Calculated properties

At the r²SCAN+rVV10 level, ZrI<sub>4</sub> adsorbed on hydroxylated α-cristobalite SiO<sub>2</sub>(101) with 4.9 single Si–OH groups per nm² (adsorbed as the whole molecule, 0.61 per square nanometre) shows an adsorbate charge state from Bader charge analysis (net charge, electron gain negative) of 0.05 e and a vacuum level shift ΔE<sub>vac</sub> due to adsorption of 0.39 eV.
At the rev-vdW-DF2 level, Ru(acac)3 adsorbed on Ru(0001) precovered with 5.7 NH per nm² (1.59 nm² cell, acac: acetylacetonate) shows a sum of net atomic Bader charges over the adsorbate of -1.10 e, a work function change upon adsorption, ΔΦ of -0.40 eV and a maximum harmonic vibrational wavenumber of the adsorbate of 3100 cm-1.
At the rev-vdW-DF2 level, MoO(CH<sub>3</sub>)F<sub>3</sub> on the (110) surface of molybdenum (remark: some starts fell apart, so it may be short-lived) shows a sum of net atomic Bader charges over the adsorbate of -1.85 e, a work-function difference between the surface with and without the adsorbate, one adsorbate per 1.12 nm² of 0.16 eV and a maximum harmonic vibrational wavenumber of the adsorbate of 3039 cm-1.
According to r²SCAN+rVV10, SiMe2Cl2 adsorbed on bare α-Al2O3(0001) (adsorbed as the whole molecule, 0.73 per square nanometre) (remark: at best metastable, as a reacted form is lower in r2SCAN+rVV10) has an adsorbate charge state from Bader charge analysis (net charge, electron gain negative) of 0.00 e and a vacuum level shift ΔE<sub>vac</sub> due to adsorption of -0.17 eV.